First-principles data

Hf2Nb9Tc [P4/mmm] / DFT (r2SCAN) / formation energy: -0.1 eV per atom
double perovskite strontium nickel tungstate [I4/m] / r²SCAN+U / formation energy: -2.6 eV per atom
MgNi3CoO8 [P-1] / r²SCAN+U / formation energy: -1.2 eV per atom
ZrCoB4 [Cmmm] / DFT (r2SCAN) / formation energy: -0.6 eV per atom